First-principles data

Formula & Case & Method & Remark & Result \\
\hline
gas-phase ligand exchange SnCl2 + Si(CH3)3(N(CH3)2) → Sn(N(CH3)2)Cl + SiCl(CH3)3 & - & transition-state theory with Eckart tunneling on ωB97M-V//ωB97X-D3(BJ) & not checked against measurements & common logarithm of the high-pressure limiting rate coefficient in cm³ molecule⁻¹ s⁻¹ at 100 °C -24.4; common logarithm of the high-pressure limiting rate coefficient in cm³ molecule⁻¹ s⁻¹ at 200 °C -22.8; common logarithm of the high-pressure limiting rate coefficient in cm³ molecule⁻¹ s⁻¹ at 300 °C -21.7; common logarithm of the high-pressure limiting rate coefficient in cm³ molecule⁻¹ s⁻¹ at 400 °C -20.9 \\
gas-phase ligand exchange between HfI$_{4}$ and SiH(CH$_{3}$)$_{3}$ to form HfHI$_{3}$ and SiI(CH$_{3}$)$_{3}$ & - & transition-state theory with Eckart tunneling on PW6B95-D3(BJ)//ωB97X-D3(BJ) & not checked against measurements & common logarithm of the high-pressure limiting rate coefficient in cm³ molecule⁻¹ s⁻¹ at 100 °C -26.7; common logarithm of the high-pressure limiting rate coefficient in cm³ molecule⁻¹ s⁻¹ at 200 °C -24.2; common logarithm of the high-pressure limiting rate coefficient in cm³ molecule⁻¹ s⁻¹ at 300 °C -22.6; common logarithm of the high-pressure limiting rate coefficient in cm³ molecule⁻¹ s⁻¹ at 400 °C -21.4 \\
VCl$_{4}$ + CH$_{3}$CH(CH$_{3}$)OH → V(CH$_{3}$CH(CH$_{3}$)O)Cl$_{3}$ + HCl (protonolysis, gas phase) & - & transition-state theory with Eckart tunneling on PBE0-D3(BJ)//ωB97X-D3(BJ) & the same calculation in ωB97M-V missed its lab check on rates & common logarithm of the high-pressure limiting rate coefficient in cm³ molecule⁻¹ s⁻¹ at 100 °C -15.4; common logarithm of the high-pressure limiting rate coefficient in cm³ molecule⁻¹ s⁻¹ at 200 °C -15.2; common logarithm of the high-pressure limiting rate coefficient in cm³ molecule⁻¹ s⁻¹ at 300 °C -15.1; common logarithm of the high-pressure limiting rate coefficient in cm³ molecule⁻¹ s⁻¹ at 400 °C -15.0 \\
InCl$_{3}$ + CH$_{3}$C(O)OH → In(CH$_{3}$C(O)O)Cl$_{2}$ + HCl (protonolysis, gas phase) & - & transition-state theory with Eckart tunneling on PBE0-D3(BJ)//ωB97X-D3(BJ) & the same calculation in ωB97M-V missed its lab check on rates; overstated, as the saddle lies below the reactants & common logarithm of the high-pressure limiting rate coefficient in cm³ molecule⁻¹ s⁻¹ at 100 °C -13.7; common logarithm of the high-pressure limiting rate coefficient in cm³ molecule⁻¹ s⁻¹ at 200 °C -13.9; common logarithm of the high-pressure limiting rate coefficient in cm³ molecule⁻¹ s⁻¹ at 300 °C -13.9; common logarithm of the high-pressure limiting rate coefficient in cm³ molecule⁻¹ s⁻¹ at 400 °C -13.9 \\
gas-phase protolysis of (cyclopentadienyl)(1,5-cyclooctadiene)iridium, Ir(cod)Cp + HCOOH → Ir(HCOO)(cod) + CpH & cod: 1,5-cyclooctadiene & transition-state theory with Eckart tunneling on ωB97M-V//ωB97X-D3(BJ) & this method missed its lab check on rates; part of the path wasn't followed, so the barrier may be higher & common logarithm of the high-pressure limiting rate coefficient in cm³ molecule⁻¹ s⁻¹ at 100 °C -30.5; common logarithm of the high-pressure limiting rate coefficient in cm³ molecule⁻¹ s⁻¹ at 200 °C -27.3; common logarithm of the high-pressure limiting rate coefficient in cm³ molecule⁻¹ s⁻¹ at 300 °C -25.2; common logarithm of the high-pressure limiting rate coefficient in cm³ molecule⁻¹ s⁻¹ at 400 °C -23.7 \\
the gas-phase protolysis Sn(CH3)F3 + HF → SnF4 + CH4 & - & transition-state theory with Eckart tunneling on PBE0-D3(BJ)//ωB97X-D3(BJ) & the same calculation in ωB97M-V missed its lab check on rates & common logarithm of the high-pressure limiting rate coefficient in cm³ molecule⁻¹ s⁻¹ at 100 °C -29.4; common logarithm of the high-pressure limiting rate coefficient in cm³ molecule⁻¹ s⁻¹ at 200 °C -26.1; common logarithm of the high-pressure limiting rate coefficient in cm³ molecule⁻¹ s⁻¹ at 300 °C -23.8; common logarithm of the high-pressure limiting rate coefficient in cm³ molecule⁻¹ s⁻¹ at 400 °C -22.2 \\
gas-phase oxidative addition Rh(EtCp) + CH3OH → RhH(CH3O)(EtCp) & - & transition-state theory with Eckart tunneling on PBE0-D3(BJ)//ωB97X-D3(BJ) & the same calculation in ωB97M-V missed its lab check on rates; needs a change of spin, so may be far slower; another path, which needs no crossing of spins, may set the rate; may be far slower at low pressure & log10 k$_{HPL}$ (singlet pathway, T = 100 °C, k in cm³/molecule/s) -15.9; log10 k$_{HPL}$ (singlet pathway, T = 200 °C, k in cm³/molecule/s) -15.9; log10 k$_{HPL}$ (singlet pathway, T = 300 °C, k in cm³/molecule/s) -15.8; log10 k$_{HPL}$ (singlet pathway, T = 400 °C, k in cm³/molecule/s) -15.8 \\
the gas-phase protolysis ReF6 + CH3OH → Re(CH3O)F5 + HF & - & transition-state theory with Eckart tunneling on PW6B95-D3(BJ)//ωB97X-D3(BJ) & the same calculation in ωB97M-V missed its lab check on rates; strong spin-orbit coupling is left out & common logarithm of the high-pressure limiting rate coefficient in cm³ molecule⁻¹ s⁻¹ at 100 °C -19.7; common logarithm of the high-pressure limiting rate coefficient in cm³ molecule⁻¹ s⁻¹ at 200 °C -18.6; common logarithm of the high-pressure limiting rate coefficient in cm³ molecule⁻¹ s⁻¹ at 300 °C -17.8; common logarithm of the high-pressure limiting rate coefficient in cm³ molecule⁻¹ s⁻¹ at 400 °C -17.2 \\
gas-phase formation of Mo(OH)$_{3}$Cl$_{2}$ and HCl from Mo(OH)$_{2}$Cl$_{3}$ and H$_{2}$O by protonolysis & - & transition-state theory with Eckart tunneling on r2SCAN-D4//ωB97X-D3(BJ) & the same calculation in ωB97M-V missed its lab check on rates & common logarithm of the high-pressure limiting rate coefficient in cm³ molecule⁻¹ s⁻¹ at 100 °C -14.2; common logarithm of the high-pressure limiting rate coefficient in cm³ molecule⁻¹ s⁻¹ at 200 °C -14.2; common logarithm of the high-pressure limiting rate coefficient in cm³ molecule⁻¹ s⁻¹ at 300 °C -14.1; common logarithm of the high-pressure limiting rate coefficient in cm³ molecule⁻¹ s⁻¹ at 400 °C -14.0 \\
the gas-phase protolysis WO(NH2)3F + NH3 → WO(NH2)4 + HF & - & transition-state theory with Eckart tunneling on CCSD(T)//ωB97X-D3(BJ) & the same calculation in ωB97M-V missed its lab check on rates; its basis overbinds saddles with such heavy atoms, so the barrier is probably too low & common logarithm of the high-pressure limiting rate coefficient in cm³ molecule⁻¹ s⁻¹ at 100 °C -24.8; common logarithm of the high-pressure limiting rate coefficient in cm³ molecule⁻¹ s⁻¹ at 200 °C -22.1; common logarithm of the high-pressure limiting rate coefficient in cm³ molecule⁻¹ s⁻¹ at 300 °C -20.5; common logarithm of the high-pressure limiting rate coefficient in cm³ molecule⁻¹ s⁻¹ at 400 °C -19.4 \\
gas-phase formation of Mo(CH$_{3}$CH$_{2}$O)F$_{5}$ and HF from MoF$_{6}$ and CH$_{3}$CH$_{2}$OH by protonolysis & - & transition-state theory with Eckart tunneling on r2SCAN-D4//ωB97X-D3(BJ) & the same calculation in ωB97M-V missed its lab check on rates & common logarithm of the high-pressure limiting rate coefficient in cm³ molecule⁻¹ s⁻¹ at 100 °C -18.8; common logarithm of the high-pressure limiting rate coefficient in cm³ molecule⁻¹ s⁻¹ at 200 °C -18.0; common logarithm of the high-pressure limiting rate coefficient in cm³ molecule⁻¹ s⁻¹ at 300 °C -17.4; common logarithm of the high-pressure limiting rate coefficient in cm³ molecule⁻¹ s⁻¹ at 400 °C -16.9 \\
gas-phase abstraction Sc(Me-amd)Cp2 + CH3 → Sc(CH3NC(CH2)NCH3)Cp2 + CH4 & Me-amd: N,N'-dimethylacetamidinate & transition-state theory with Eckart tunneling on r2SCAN-D4//ωB97X-D3(BJ) & not checked against measurements & common logarithm of the high-pressure limiting rate coefficient in cm³ molecule⁻¹ s⁻¹ at 100 °C -17.2; common logarithm of the high-pressure limiting rate coefficient in cm³ molecule⁻¹ s⁻¹ at 200 °C -16.7; common logarithm of the high-pressure limiting rate coefficient in cm³ molecule⁻¹ s⁻¹ at 300 °C -16.2; common logarithm of the high-pressure limiting rate coefficient in cm³ molecule⁻¹ s⁻¹ at 400 °C -15.9 \\